Relaxed structures from a DFT study of the reaction O-Sn(NMe2)3* + O3 → O-Sn(NMe2)2(NMeCH2-OOOH)* (oxidant's insertion; following O-H* + Sn(NMe2)4 → O-Sn(NMe2)3* + HNMe2; the grafted Sn is bonded to one O and one OH of the surface) on hydroxylated rutile SnO2(110), with 4.7 terminal OH and 4.7 bridging OH per nm²

They can include metastable forms and reference structures, such as a clean host or a free molecule. Learned potentials proposed many of the starting structures, and made any amorphous part.

A slab (C6H41N3O111Sn49), relaxed in r2SCAN+rVV10 with the first 90 atoms held:
210
Lattice="11.7086 0 0 4.0184 10.9974 0 0 0 35" pbc="T T F"
H 0.828 0.143 6.003
H 3.453 1.976 6.006
H 6.062 3.806 6
H 8.692 5.643 6.003
H 11.317 7.475 6.007
H 13.927 9.304 6.001
O 2.922 1.295 6.444
O 5.537 3.125 6.444
O 8.164 4.962 6.444
O 10.786 6.794 6.445
O 13.402 8.622 6.445
O 4.319 10.459 6.444
H 6.565 1.755 6.693
H 9.187 3.588 6.692
H 11.807 5.422 6.694
H 2.718 7.256 6.695
H 5.341 9.089 6.694
H 7.963 10.921 6.693
O 7.095 1.01 7.107
O 9.716 2.843 7.107
O 12.337 4.676 7.109
O 3.249 6.51 7.108
O 5.871 8.343 7.108
O 8.492 10.176 7.108
O 9.669 0.12 8.24
O 12.29 1.953 8.241
O 3.202 3.786 8.242
O 5.824 5.618 8.24
O 8.445 7.452 8.241
O 11.066 9.284 8.242
Sn 2.659 1.777 8.392
Sn 5.279 3.61 8.392
Sn 7.901 5.443 8.391
Sn 10.522 7.275 8.392
Sn 13.143 9.109 8.392
Sn 4.056 10.942 8.392
Sn 8.5 1.793 8.464
Sn 11.122 3.626 8.466
Sn 2.034 5.459 8.466
Sn 4.655 7.292 8.465
Sn 7.277 9.125 8.466
Sn 9.898 10.958 8.466
O 4.719 1.633 8.638
O 7.339 3.466 8.635
O 9.961 5.299 8.638
O 12.582 7.132 8.638
O 3.494 8.965 8.635
O 6.116 10.798 8.637
O 7.262 0.776 9.745
O 9.883 2.609 9.745
O 12.504 4.442 9.746
O 3.417 6.274 9.746
O 6.038 8.107 9.745
O 8.659 9.94 9.746
O 11.658 0.071 10.449
O 2.571 1.904 10.45
O 5.192 3.738 10.449
O 7.813 5.57 10.449
O 10.434 7.403 10.45
O 13.056 9.236 10.45
Sn 1.314 0.911 11.747
O 5.114 1.058 11.712
Sn 3.936 2.744 11.747
O 7.735 2.891 11.712
Sn 6.556 4.577 11.747
O 10.356 4.724 11.713
Sn 9.178 6.41 11.747
O 12.977 6.557 11.713
Sn 11.799 8.243 11.747
O 3.89 8.39 11.713
Sn 14.42 10.076 11.748
O 6.511 10.223 11.714
Sn 7.173 0.904 11.802
Sn 9.794 2.737 11.802
Sn 12.415 4.57 11.802
Sn 3.328 6.403 11.802
Sn 5.949 8.236 11.802
Sn 8.57 10.069 11.802
O 9.226 0.759 11.857
O 11.847 2.592 11.857
O 2.76 4.425 11.858
O 5.381 6.258 11.858
O 8.002 8.091 11.858
O 10.623 9.924 11.857
O 2.657 1.782 13.054
O 5.278 3.615 13.054
O 7.899 5.448 13.054
O 10.52 7.28 13.054
O 13.141 9.114 13.054
O 4.054 10.947 13.054
O 7.12 0.972 13.848
O 9.744 2.809 13.846
O 12.364 4.639 13.845
O 3.279 6.473 13.845
O 5.9 8.307 13.845
O 8.524 10.142 13.851
O 9.647 0.165 15.047
O 12.262 1.995 15.049
O 3.172 3.826 15.047
O 5.798 5.666 15.043
O 8.419 7.497 15.04
Sn 11.696 0.017 15.106
Sn 2.607 1.848 15.1
Sn 8.466 1.844 15.147
Sn 5.227 3.686 15.096
Sn 7.852 5.518 15.098
Sn 13.705 5.51 15.145
Sn 10.472 7.351 15.101
Sn 7.245 9.176 15.146
Sn 13.094 9.187 15.11
O 11.039 9.33 15.055
Sn 5.842 0.013 15.167
O 4.666 1.698 15.185
O 7.288 3.532 15.19
Sn 11.087 3.678 15.154
O 9.91 5.364 15.183
O 12.531 7.2 15.194
Sn 4.622 7.346 15.151
O 3.444 9.029 15.186
O 6.064 10.86 15.195
O 7.222 0.845 16.448
O 9.836 2.673 16.445
O 12.448 4.524 16.449
O 3.362 6.346 16.437
O 5.986 8.199 16.448
O 8.59 10.013 16.465
O 5.136 3.816 17.144
O 11.626 0.134 17.175
O 2.52 1.949 17.159
O 7.769 5.656 17.15
O 10.378 7.483 17.157
O 13.024 9.318 17.174
O 5.071 1.126 18.209
O 7.688 2.953 18.247
O 10.289 4.785 18.239
O 3.833 8.449 18.239
O 12.935 6.625 18.277
Sn 3.905 2.791 18.423
Sn 6.53 4.624 18.417
Sn 9.143 6.467 18.443
Sn 11.773 8.294 18.435
O 6.452 10.26 18.395
Sn 1.281 0.962 18.456
Sn 7.122 0.978 18.503
Sn 9.743 2.809 18.496
Sn 12.352 4.656 18.507
Sn 3.279 6.452 18.483
Sn 5.882 8.296 18.501
Sn 8.532 10.14 18.527
Sn 14.413 10.132 18.475
O 2.717 4.452 18.641
O 5.366 6.292 18.593
O 10.607 9.965 18.647
O 9.203 0.802 18.674
O 11.823 2.647 18.655
O 7.952 8.134 18.712
O 2.72 1.733 19.801
O 5.31 3.585 19.775
O 7.922 5.409 19.791
O 10.55 7.252 19.789
O 13.172 9.085 19.811
O 4.11 10.948 19.834
H 3.33 1.001 20.159
H 5.838 2.845 20.2
H 8.451 4.659 20.199
H 11.084 6.48 20.186
H 13.691 8.396 20.3
O 9.457 3.286 20.449
O 11.989 5.16 20.43
O 3.174 6.904 20.429
O 8.396 10.759 20.431
O 6.846 1.452 20.45
O 5.369 8.437 20.514
H 4.6 7.8 20.608
H 6.221 0.809 20.827
H 8.898 2.615 20.867
H 11.424 4.497 20.85
H 12.068 2.363 20.995
H 2.96 6.14 21.019
H 7.79 10.261 21.055
Sn 4.796 10.187 21.642
C 12.195 2.361 22.074
O 2.582 4.909 22.217
H 13.589 10.825 22.15
H 1.448 2.865 22.316
H 6.779 7.888 22.272
N 14.909 9.207 22.417
N 6.734 9.995 22.378
H 11.411 2.986 22.527
O 3.67 4.211 22.486
N 0.432 1.037 22.595
H 12.837 9.314 22.672
H 2.968 1.056 22.813
C 13.722 9.951 22.792
H 4.313 7.497 22.942
H 8.234 8.642 22.931
C 7.138 8.692 22.91
H 14.281 7.32 23.106
H 4.342 0.02 23.197
C 3.248 0.078 23.204
C 3.404 8.026 23.233
O 3.525 3.325 23.41
H 13.745 10.292 23.839
H 6.781 8.531 23.936
C 12.044 0.989 24.03
H 2.921 0.019 24.25
H 3.473 8.266 24.306
H 11.083 1.405 24.367
H 4.422 10.959 24.399
H 1.131 1.585 24.497

A slab (C6H41N3O111Sn49), relaxed in r2SCAN+rVV10 with the first 90 atoms held:
210
Lattice="11.7086 0 0 4.0184 10.9974 0 0 0 35" pbc="T T F"
H 0.828 0.143 6.003
H 3.453 1.976 6.006
H 6.062 3.806 6
H 8.692 5.643 6.003
H 11.317 7.475 6.007
H 13.927 9.304 6.001
O 2.922 1.295 6.444
O 5.537 3.125 6.444
O 8.164 4.962 6.444
O 10.786 6.794 6.445
O 13.402 8.622 6.445
O 4.319 10.459 6.444
H 6.565 1.755 6.693
H 9.187 3.588 6.692
H 11.807 5.422 6.694
H 2.718 7.256 6.695
H 5.341 9.089 6.694
H 7.963 10.921 6.693
O 7.095 1.01 7.107
O 9.716 2.843 7.107
O 12.337 4.676 7.109
O 3.249 6.51 7.108
O 5.871 8.343 7.108
O 8.492 10.176 7.108
O 9.669 0.12 8.24
O 12.29 1.953 8.241
O 3.202 3.786 8.242
O 5.824 5.618 8.24
O 8.445 7.452 8.241
O 11.066 9.284 8.242
Sn 2.659 1.777 8.392
Sn 5.279 3.61 8.392
Sn 7.901 5.443 8.391
Sn 10.522 7.275 8.392
Sn 13.143 9.109 8.392
Sn 4.056 10.942 8.392
Sn 8.5 1.793 8.464
Sn 11.122 3.626 8.466
Sn 2.034 5.459 8.466
Sn 4.655 7.292 8.465
Sn 7.277 9.125 8.466
Sn 9.898 10.958 8.466
O 4.719 1.633 8.638
O 7.339 3.466 8.635
O 9.961 5.299 8.638
O 12.582 7.132 8.638
O 3.494 8.965 8.635
O 6.116 10.798 8.637
O 7.262 0.776 9.745
O 9.883 2.609 9.745
O 12.504 4.442 9.746
O 3.417 6.274 9.746
O 6.038 8.107 9.745
O 8.659 9.94 9.746
O 11.658 0.071 10.449
O 2.571 1.904 10.45
O 5.192 3.738 10.449
O 7.813 5.57 10.449
O 10.434 7.403 10.45
O 13.056 9.236 10.45
Sn 1.314 0.911 11.747
O 5.114 1.058 11.712
Sn 3.936 2.744 11.747
O 7.735 2.891 11.712
Sn 6.556 4.577 11.747
O 10.356 4.724 11.713
Sn 9.178 6.41 11.747
O 12.977 6.557 11.713
Sn 11.799 8.243 11.747
O 3.89 8.39 11.713
Sn 14.42 10.076 11.748
O 6.511 10.223 11.714
Sn 7.173 0.904 11.802
Sn 9.794 2.737 11.802
Sn 12.415 4.57 11.802
Sn 3.328 6.403 11.802
Sn 5.949 8.236 11.802
Sn 8.57 10.069 11.802
O 9.226 0.759 11.857
O 11.847 2.592 11.857
O 2.76 4.425 11.858
O 5.381 6.258 11.858
O 8.002 8.091 11.858
O 10.623 9.924 11.857
O 2.657 1.782 13.054
O 5.278 3.615 13.054
O 7.899 5.448 13.054
O 10.52 7.28 13.054
O 13.141 9.114 13.054
O 4.054 10.947 13.054
O 7.122 0.974 13.847
O 9.746 2.809 13.848
O 12.362 4.637 13.848
O 3.278 6.473 13.845
O 5.899 8.309 13.845
O 8.522 10.143 13.85
O 9.647 0.166 15.047
O 12.264 1.994 15.05
O 3.171 3.827 15.045
O 5.8 5.668 15.043
O 8.419 7.497 15.036
Sn 11.697 0.017 15.102
Sn 2.608 1.85 15.1
Sn 5.227 3.688 15.096
Sn 7.854 5.518 15.1
Sn 13.703 5.509 15.148
Sn 4.623 7.346 15.148
Sn 10.471 7.349 15.104
Sn 7.246 9.176 15.146
Sn 13.091 9.187 15.105
O 11.035 9.328 15.051
Sn 5.842 0.012 15.161
O 4.666 1.699 15.185
Sn 8.467 1.847 15.152
O 7.286 3.533 15.189
Sn 11.087 3.676 15.162
O 9.911 5.363 15.188
O 12.529 7.199 15.191
O 3.444 9.029 15.182
O 6.065 10.86 15.197
O 7.219 0.839 16.44
O 3.37 6.34 16.434
O 5.991 8.197 16.447
O 9.833 2.68 16.454
O 12.451 4.52 16.456
O 8.588 10.014 16.466
O 5.13 3.823 17.146
O 11.628 0.133 17.167
O 2.525 1.957 17.16
O 7.773 5.66 17.156
O 10.37 7.479 17.163
O 13.014 9.318 17.161
O 5.067 1.127 18.216
O 7.675 2.948 18.216
O 12.942 6.631 18.237
O 3.842 8.461 18.213
O 10.296 4.786 18.273
Sn 1.278 0.968 18.444
Sn 3.906 2.797 18.429
Sn 6.532 4.623 18.416
Sn 11.773 8.289 18.431
O 6.45 10.264 18.406
Sn 7.121 0.976 18.49
Sn 9.737 2.812 18.518
Sn 12.353 4.655 18.52
Sn 3.278 6.464 18.476
Sn 9.144 6.462 18.462
Sn 5.883 8.297 18.499
Sn 8.533 10.139 18.528
Sn 14.403 10.132 18.451
O 11.818 2.642 18.644
O 5.363 6.295 18.604
O 10.605 9.962 18.647
O 9.197 0.795 18.653
O 2.726 4.462 18.67
O 7.951 8.134 18.725
O 2.707 1.739 19.804
O 5.315 3.584 19.777
O 7.923 5.394 19.797
O 10.564 7.241 19.797
O 13.18 9.079 19.793
O 4.094 10.962 19.823
H 3.316 1.012 20.165
H 5.842 2.843 20.199
H 8.443 4.631 20.205
H 11.093 6.475 20.21
H 13.721 8.37 20.244
O 6.857 1.446 20.443
O 11.948 5.103 20.426
O 3.16 7.003 20.403
O 8.402 10.755 20.437
O 9.33 3.201 20.456
O 5.351 8.443 20.518
H 4.56 7.817 20.59
H 6.24 0.801 20.827
H 8.674 2.552 20.757
H 11.972 2.392 20.958
H 12.714 5.071 21.041
H 7.792 10.26 21.047
H 2.892 6.292 21.065
Sn 4.76 10.183 21.602
C 12.053 2.395 22.038
H 13.55 10.904 22.003
O 2.335 5.26 22.15
O 3.342 4.327 22.22
H 1.291 2.911 22.336
H 6.694 7.944 22.368
N 14.846 9.295 22.412
N 6.671 10.055 22.387
H 11.237 2.998 22.455
N 12.071 1.083 22.576
H 12.766 9.422 22.551
H 2.929 1.13 22.731
C 13.647 10.06 22.689
H 4.208 7.596 23.046
H 8.142 8.71 23.026
C 7.048 8.77 22.981
O 3.105 3.389 23.074
H 4.268 0.092 23.203
C 3.176 0.168 23.177
H 14.175 7.466 23.202
C 3.309 8.161 23.299
H 13.617 10.446 23.72
C 11.912 1.03 24.002
H 6.668 8.654 24.005
H 2.821 0.162 24.216
H 10.914 1.391 24.286
H 0.322 0.012 24.377
H 3.375 8.462 24.357
H 0.937 1.687 24.486

A slab (C6H41N3O111Sn49, net moment 0.1 μB), relaxed in r2SCAN+rVV10 with the first 90 atoms held:
210
Lattice="11.7086 0 0 4.0184 10.9974 0 0 0 35" pbc="T T F"
H 0.828 0.143 6.003
H 3.453 1.976 6.006
H 6.062 3.806 6
H 8.692 5.643 6.003
H 11.317 7.475 6.007
H 13.927 9.304 6.001
O 2.922 1.295 6.444
O 5.537 3.125 6.444
O 8.164 4.962 6.444
O 10.786 6.794 6.445
O 13.402 8.622 6.445
O 4.319 10.459 6.444
H 6.565 1.755 6.693
H 9.187 3.588 6.692
H 11.807 5.422 6.694
H 2.718 7.256 6.695
H 5.341 9.089 6.694
H 7.963 10.921 6.693
O 7.095 1.01 7.107
O 9.716 2.843 7.107
O 12.337 4.676 7.109
O 3.249 6.51 7.108
O 5.871 8.343 7.108
O 8.492 10.176 7.108
O 9.669 0.12 8.24
O 12.29 1.953 8.241
O 3.202 3.786 8.242
O 5.824 5.618 8.24
O 8.445 7.452 8.241
O 11.066 9.284 8.242
Sn 2.659 1.777 8.392
Sn 5.279 3.61 8.392
Sn 7.901 5.443 8.391
Sn 10.522 7.275 8.392
Sn 13.143 9.109 8.392
Sn 4.056 10.942 8.392
Sn 8.5 1.793 8.464
Sn 11.122 3.626 8.466
Sn 2.034 5.459 8.466
Sn 4.655 7.292 8.465
Sn 7.277 9.125 8.466
Sn 9.898 10.958 8.466
O 4.719 1.633 8.638
O 7.339 3.466 8.635
O 9.961 5.299 8.638
O 12.582 7.132 8.638
O 3.494 8.965 8.635
O 6.116 10.798 8.637
O 7.262 0.776 9.745
O 9.883 2.609 9.745
O 12.504 4.442 9.746
O 3.417 6.274 9.746
O 6.038 8.107 9.745
O 8.659 9.94 9.746
O 11.658 0.071 10.449
O 2.571 1.904 10.45
O 5.192 3.738 10.449
O 7.813 5.57 10.449
O 10.434 7.403 10.45
O 13.056 9.236 10.45
Sn 1.314 0.911 11.747
O 5.114 1.058 11.712
Sn 3.936 2.744 11.747
O 7.735 2.891 11.712
Sn 6.556 4.577 11.747
O 10.356 4.724 11.713
Sn 9.178 6.41 11.747
O 12.977 6.557 11.713
Sn 11.799 8.243 11.747
O 3.89 8.39 11.713
Sn 14.42 10.076 11.748
O 6.511 10.223 11.714
Sn 7.173 0.904 11.802
Sn 9.794 2.737 11.802
Sn 12.415 4.57 11.802
Sn 3.328 6.403 11.802
Sn 5.949 8.236 11.802
Sn 8.57 10.069 11.802
O 9.226 0.759 11.857
O 11.847 2.592 11.857
O 2.76 4.425 11.858
O 5.381 6.258 11.858
O 8.002 8.091 11.858
O 10.623 9.924 11.857
O 2.657 1.782 13.054
O 5.278 3.615 13.054
O 7.899 5.448 13.054
O 10.52 7.28 13.054
O 13.141 9.114 13.054
O 4.054 10.947 13.054
O 9.744 2.809 13.848
O 12.361 4.639 13.846
O 3.278 6.473 13.844
O 5.903 8.309 13.847
O 7.12 0.971 13.851
O 8.525 10.141 13.854
O 5.799 5.667 15.047
O 8.419 7.496 15.046
Sn 11.697 0.016 15.107
O 9.649 0.166 15.053
Sn 2.606 1.847 15.1
Sn 8.466 1.845 15.148
O 12.262 1.994 15.054
Sn 5.227 3.686 15.094
O 3.171 3.826 15.052
Sn 7.853 5.517 15.098
Sn 13.703 5.509 15.139
Sn 4.625 7.347 15.143
Sn 10.472 7.35 15.1
Sn 7.246 9.176 15.149
Sn 13.095 9.188 15.109
O 11.04 9.329 15.065
Sn 5.842 0.013 15.169
O 4.665 1.698 15.192
O 7.287 3.532 15.194
Sn 11.086 3.676 15.153
O 9.911 5.364 15.192
O 12.531 7.2 15.2
O 3.446 9.029 15.19
O 6.064 10.858 15.2
O 3.363 6.346 16.429
O 7.225 0.844 16.451
O 9.833 2.681 16.452
O 12.448 4.524 16.45
O 5.983 8.198 16.453
O 8.59 10.012 16.471
O 5.136 3.82 17.146
O 11.629 0.13 17.184
O 2.516 1.944 17.164
O 7.77 5.654 17.156
O 10.375 7.481 17.163
O 13.032 9.32 17.177
O 5.074 1.125 18.209
O 7.685 2.954 18.252
O 10.299 4.791 18.276
O 12.931 6.624 18.275
O 3.83 8.444 18.261
Sn 3.907 2.787 18.416
Sn 6.528 4.624 18.421
Sn 9.14 6.468 18.449
Sn 11.774 8.298 18.425
O 6.454 10.256 18.404
Sn 1.28 0.957 18.47
Sn 7.125 0.976 18.504
Sn 9.74 2.811 18.501
Sn 12.358 4.65 18.503
Sn 3.277 6.453 18.46
Sn 5.882 8.295 18.503
Sn 8.532 10.141 18.531
Sn 14.416 10.137 18.488
O 2.723 4.453 18.643
O 5.358 6.293 18.608
O 9.205 0.806 18.683
O 11.82 2.645 18.66
O 7.953 8.134 18.724
O 10.606 9.963 18.652
O 2.721 1.74 19.806
O 5.308 3.58 19.782
O 7.918 5.411 19.797
O 10.558 7.254 19.797
O 13.157 9.098 19.812
O 4.122 10.931 19.852
H 3.331 1.006 20.163
H 5.842 2.832 20.19
H 8.447 4.658 20.202
H 11.094 6.506 20.201
H 13.674 8.424 20.316
O 3.125 6.856 20.427
O 8.394 10.771 20.435
O 6.838 1.451 20.451
O 9.444 3.292 20.452
O 12.087 5.13 20.458
O 5.373 8.428 20.522
H 4.641 7.773 20.64
H 6.215 0.804 20.822
H 8.885 2.619 20.869
H 11.49 4.486 20.865
H 2.7 6.133 20.906
H 11.941 2.268 20.964
H 7.784 10.277 21.061
Sn 4.805 10.169 21.685
C 12.08 2.319 22.039
H 13.624 10.887 22.147
H 1.286 2.9 22.24
H 6.817 7.85 22.183
N 14.854 9.192 22.369
N 6.758 9.955 22.375
H 11.237 2.879 22.469
N 0.441 1.011 22.616
H 12.796 9.405 22.646
H 8.32 8.604 22.719
C 7.227 8.633 22.814
C 13.711 9.996 22.772
H 2.963 0.981 22.928
H 4.16 7.42 22.879
H 14.108 7.378 23.088
C 3.294 8.007 23.185
H 8.373 10.935 23.259
C 7.278 10.986 23.269
H 13.773 10.302 23.824
H 6.973 8.439 23.86
C 0.379 1.015 24.052
H 3.406 8.262 24.25
H 6.943 10.848 24.304
H 11.13 1.437 24.392
H 0.464 0.008 24.46
H 1.176 1.634 24.491
O 5.281 9.009 25.386
O 15.052 9.731 26.106
O 4.475 9.186 26.389

A slab (C6H41N3O111Sn49), relaxed in r2SCAN+rVV10 with the first 90 atoms held:
210
Lattice="11.7086 0 0 4.0184 10.9974 0 0 0 35" pbc="T T F"
H 0.828 0.143 6.003
H 3.453 1.976 6.006
H 6.062 3.806 6
H 8.692 5.643 6.003
H 11.317 7.475 6.007
H 13.927 9.304 6.001
O 2.922 1.295 6.444
O 5.537 3.125 6.444
O 8.164 4.962 6.444
O 10.786 6.794 6.445
O 13.402 8.622 6.445
O 4.319 10.459 6.444
H 6.565 1.755 6.693
H 9.187 3.588 6.692
H 11.807 5.422 6.694
H 2.718 7.256 6.695
H 5.341 9.089 6.694
H 7.963 10.921 6.693
O 7.095 1.01 7.107
O 9.716 2.843 7.107
O 12.337 4.676 7.109
O 3.249 6.51 7.108
O 5.871 8.343 7.108
O 8.492 10.176 7.108
O 9.669 0.12 8.24
O 12.29 1.953 8.241
O 3.202 3.786 8.242
O 5.824 5.618 8.24
O 8.445 7.452 8.241
O 11.066 9.284 8.242
Sn 2.659 1.777 8.392
Sn 5.279 3.61 8.392
Sn 7.901 5.443 8.391
Sn 10.522 7.275 8.392
Sn 13.143 9.109 8.392
Sn 4.056 10.942 8.392
Sn 8.5 1.793 8.464
Sn 11.122 3.626 8.466
Sn 2.034 5.459 8.466
Sn 4.655 7.292 8.465
Sn 7.277 9.125 8.466
Sn 9.898 10.958 8.466
O 4.719 1.633 8.638
O 7.339 3.466 8.635
O 9.961 5.299 8.638
O 12.582 7.132 8.638
O 3.494 8.965 8.635
O 6.116 10.798 8.637
O 7.262 0.776 9.745
O 9.883 2.609 9.745
O 12.504 4.442 9.746
O 3.417 6.274 9.746
O 6.038 8.107 9.745
O 8.659 9.94 9.746
O 11.658 0.071 10.449
O 2.571 1.904 10.45
O 5.192 3.738 10.449
O 7.813 5.57 10.449
O 10.434 7.403 10.45
O 13.056 9.236 10.45
Sn 1.314 0.911 11.747
O 5.114 1.058 11.712
Sn 3.936 2.744 11.747
O 7.735 2.891 11.712
Sn 6.556 4.577 11.747
O 10.356 4.724 11.713
Sn 9.178 6.41 11.747
O 12.977 6.557 11.713
Sn 11.799 8.243 11.747
O 3.89 8.39 11.713
Sn 14.42 10.076 11.748
O 6.511 10.223 11.714
Sn 7.173 0.904 11.802
Sn 9.794 2.737 11.802
Sn 12.415 4.57 11.802
Sn 3.328 6.403 11.802
Sn 5.949 8.236 11.802
Sn 8.57 10.069 11.802
O 9.226 0.759 11.857
O 11.847 2.592 11.857
O 2.76 4.425 11.858
O 5.381 6.258 11.858
O 8.002 8.091 11.858
O 10.623 9.924 11.857
O 2.657 1.782 13.054
O 5.278 3.615 13.054
O 7.899 5.448 13.054
O 10.52 7.28 13.054
O 13.141 9.114 13.054
O 4.054 10.947 13.054
O 7.121 0.972 13.849
O 9.743 2.81 13.847
O 12.36 4.639 13.844
O 3.278 6.475 13.842
O 5.903 8.309 13.846
O 8.524 10.141 13.852
O 9.648 0.166 15.048
O 12.261 1.994 15.046
O 3.171 3.827 15.046
O 5.799 5.667 15.041
O 8.418 7.496 15.041
Sn 11.697 0.017 15.108
Sn 2.605 1.848 15.102
Sn 5.227 3.687 15.095
Sn 7.852 5.518 15.099
Sn 13.703 5.509 15.138
Sn 4.626 7.348 15.144
Sn 10.471 7.351 15.101
Sn 13.094 9.188 15.108
O 11.039 9.33 15.057
Sn 5.841 0.013 15.167
O 4.665 1.699 15.187
Sn 8.466 1.845 15.15
O 7.287 3.532 15.189
Sn 11.085 3.676 15.154
O 9.91 5.364 15.19
O 12.53 7.2 15.194
O 3.445 9.029 15.187
Sn 7.246 9.176 15.153
O 6.064 10.859 15.195
O 7.224 0.842 16.446
O 12.449 4.52 16.445
O 3.365 6.345 16.425
O 9.834 2.68 16.452
O 5.984 8.195 16.454
O 8.593 10.011 16.468
O 5.136 3.825 17.143
O 11.628 0.132 17.18
O 2.511 1.948 17.161
O 7.766 5.657 17.155
O 10.373 7.485 17.16
O 13.027 9.321 17.171
O 5.072 1.127 18.193
O 7.684 2.957 18.239
O 10.3 4.792 18.27
O 12.927 6.624 18.253
O 3.831 8.445 18.252
Sn 3.906 2.788 18.413
Sn 6.527 4.626 18.425
Sn 9.14 6.469 18.448
Sn 11.773 8.299 18.426
O 6.452 10.261 18.387
Sn 1.278 0.958 18.473
Sn 7.121 0.981 18.499
Sn 9.738 2.811 18.508
Sn 12.358 4.651 18.499
Sn 3.276 6.455 18.457
Sn 5.881 8.301 18.51
Sn 8.53 10.145 18.532
Sn 14.412 10.135 18.478
O 2.723 4.455 18.632
O 5.354 6.295 18.618
O 9.199 0.803 18.673
O 11.819 2.646 18.663
O 7.955 8.137 18.717
O 10.607 9.966 18.654
O 2.724 1.737 19.799
O 5.306 3.578 19.776
O 7.921 5.414 19.795
O 10.559 7.254 19.794
O 13.178 9.074 19.808
O 4.1 10.932 19.846
H 3.342 1 20.15
H 5.844 2.829 20.186
H 8.458 4.665 20.201
H 11.095 6.508 20.201
H 13.7 8.35 20.248
O 6.845 1.483 20.435
O 9.444 3.304 20.449
O 3.072 6.872 20.417
O 8.388 10.783 20.428
O 12.115 5.149 20.451
O 5.392 8.464 20.522
H 4.67 7.81 20.664
H 6.267 0.825 20.852
H 8.842 2.682 20.886
H 11.564 4.491 20.898
H 2.581 6.169 20.865
H 12.085 2.334 21.009
H 7.744 10.328 21.058
Sn 4.721 10.21 21.713
C 12.168 2.323 22.091
H 6.914 7.999 22.206
H 13.401 10.253 22.322
H 9.859 1.381 22.44
H 1.48 2.622 22.365
N 6.708 10.095 22.352
H 11.479 3.074 22.491
N 3.354 8.971 22.535
N 11.79 1.009 22.607
H 13.015 8.57 22.677
H 2.814 1.15 22.834
H 4.746 7.433 22.925
C 7.2 8.813 22.868
H 8.295 8.847 22.907
C 13.721 9.384 22.895
O 9.146 1.786 22.987
H 3.054 6.984 23.14
C 3.156 0.186 23.209
H 4.252 0.199 23.203
C 3.779 7.797 23.271
H 6.839 8.602 23.883
C 11.8 0.988 24.046
H 13.629 9.627 23.962
H 2.834 0.077 24.253
O 9.517 1.237 24.256
H 3.854 7.993 24.353
H 15.701 10.958 24.41
H 0.992 1.442 24.488
O 10.781 1.815 24.619
